Calculated properties

RPBE//rev-vdW-DF2 run on adsorbed NbI₅ on Si-terminated NbSi₂(101̄2) carrying 5.2 pre-adsorbed I per nm², 1.53 nm² of surface per periodic cell (remark: a rough estimate, and no saddle; the path's top lies elsewhere) finished: penetration barrier through the adlayer, relative to the gas-phase molecule = 3.87 eV
PBEsol on rescaled r2SCAN geometries run on AlMo₃ (Pm3̄n, No. 223), isolated 1.42 nm thick (100) slab, 11-atomic-layer film at 300 K, mixed Al–Mo termination at each surface, current flow along the less conducting <100> direction in the film plane (remark: not checked against measurements) finished: width-normalised Sharvin conductance GSh/W = 9.51 G₀/nm, Sharvin conductance per unit area = 0.521 ×10¹⁵ S/m², (G_bal/A)/(G_bal/A)_bulk = 0.936, conductivity ratio σ/σ_bulk assuming equal, constant relaxation times = 0.697
LAK on r2SCAN geometries run on In-Ga-Zn oxide (amorphous, 4:1:1 metal atomic ratio), O atom (bonded to 2 In and 1 Ga; 2.98 Å from the defect) at an O vacancy holding two H (charge +2; as one H on metal and a hydroxyl; the missing O was bonded to 3 In and 1 Zn; nearest metals In at 2.1 Å, In at 2.3 Å, Zn at 2.3 Å, In at 2.6 Å and Ga at 3.3 Å) (remark: such values missed their lab check; a learned potential made the glass) finished: ¹⁷O quadrupolar coupling constant C_Q = 5.51 MHz
PBEsol on r2SCAN geometries run on B atom dissolved interstitially in amorphous Ni₅₀Ta₅₀, geometry-optimized from the largest cavities, site average (remark: the same calculation in r2SCAN missed its lab check; a learned potential made the glass; single hops understate the barrier to diffusion) finished: minimum single-hop barrier = 1.10 eV
DD-r2SCAN run on 4H-SiC (P63mc), Ga on Si's site next to interstitial O, in its lowest form at each charge (remark: not checked against measurements) finished: lowest eigenvalue of the elastic dipole tensor in charge state +1, with the Fermi level at the VBM (positive for lattice expansion) = 14.2 eV, P2 (principal elastic dipole components ordered P1 ≤ P2 ≤ P3, positive = expansive), q = +1, EF = E_VBM = 15.9 eV, most positive principal value of the elastic dipole tensor for charge state +1, Fermi level pinned at the VBM (positive for an expansive defect) = 31.1 eV
r2SCAN with HSE06 band edges run on InAl3P4 (P-43m), Li on Al's site, an ordered alloy, with the pure elements as reservoirs (remark: not checked against measurements) finished: ΔHf (EF = E_VBM + Eg/2) = 1.93 eV, preferred defect charge q with the electron chemical potential at mid-gap = -2 e
RPBE//r2SCAN+rVV10 run on otherwise H-covered Ge(110), reaction BCl3(g) → BCl2* + Cl* (dissociative adsorption) at two bonded surface atoms (bare Ge and bare Ge), 1.36 nm² cell (remark: r2SCAN+rVV10 missed its lab check on barriers; a barrierless path may exist) finished: activation barrier from the adsorbed state = 0.00 eV, ΔE‡ measured from the infinitely separated reactants = 0.23 eV, ΔE‡_rev = 0.55 eV, Ea,overall (largest energy increase from any state to a later one) = 0.23 eV
G0W0@ωB97X-D3(BJ)//ωB97X-D3(BJ) run on gaseous TaH2F2, name: difluorodihydridotantalum (remark: not checked against measurements) finished: EB of occupied level 7 (numbered from the HOMO, degenerate levels grouped) = 16.6 eV, EB of occupied level 8 (numbered from the HOMO, degenerate levels grouped) = 17.4 eV, EB of occupied level 9 (numbered from the HOMO, degenerate levels grouped) = 36.2 eV, EB of occupied level 10 (numbered from the HOMO, degenerate levels grouped) = 37.0 eV
harmonic transition-state theory on rev-vdW-DF2 run on the reaction Al(dmap)Cl* → AlCl* + dmap* on Al-terminated NiAl(100), dmap: 1-dimethylamino-2-propoxide (remark: this method missed its lab check on barriers; DFT didn't follow the whole path) finished: log10 of the forward rate constant in s⁻¹ at 200 °C = 5.4, log10 of the forward rate constant in s⁻¹ at 300 °C = 6.8, log10 of the forward rate constant in s⁻¹ at 400 °C = 7.7, log10 kb (s⁻¹ per site, unit coverages) at 300 °C = 4.8
HSE06 on r2SCAN geometries run on In-Ga-Zn oxide (amorphous, 1:3:6 metal atomic ratio), O atom (bonded to 2 Ga and 1 Zn; 3.94 Å from the defect) at an O vacancy (charge 0; the missing O was bonded to 1 In, 1 Ga and 2 Zn; nearest metals Zn at 1.6 Å, Zn at 1.7 Å, In at 2.2 Å, Ga at 2.4 Å and Zn at 2.8 Å) (remark: such values missed their lab check; a learned potential made the glass) finished: ¹⁷O quadrupolar coupling constant C_Q = 4.65 MHz
DD-PBE0 on HSE06 geometries run on monoclinic hafnium dioxide, Si–W defect pair (Si(Hf)–W(Hf)), charge -2, spin 1, about C1 symmetry, nucleus: O with 1 Si at 1.67 Å and 2 Hf at 2.11 to 2.19 Å, 4.43 Å from the atom with the most spin (remark: may be spin-contaminated) finished: ¹⁷O hyperfine coupling (Axx + Ayy + Azz)/3 = 31.6 MHz, anisotropic ¹⁷O hyperfine coupling constant b (A∥ = a + 2b) = 4.41 MHz, eQV_zz/h at the ¹⁷O nucleus = -3.28 MHz, Voronoi spin population of the atom = -0.053 electrons
r2SCAN run on C dangling bond with three Si neighbors and an added H atom near the polar 4H-SiC/SiO₂ interface in model 4, in the 4H-SiC, 0.9 Å away from interface 2 with SiO₂, C face (0001̄) (remark: one site in one model; a lower structure may be missing; the same calculation in HSE06 missed its lab check) finished: binding energy (positive if bound) relative to interstitial H 7.2 Å into the 4H-SiC, Fermi level at the VBM of 4H-SiC = 3.09 eV, H trapping energy relative to the H interstitial 7.2 Å into 4H-SiC (positive = bound), EF at the gap center of 4H-SiC = 4.39 eV, H binding energy, interstitial reference 7.2 Å into the 4H-SiC (positive = bound), n-type limit with EF at the 4H-SiC CBM = 1.98 eV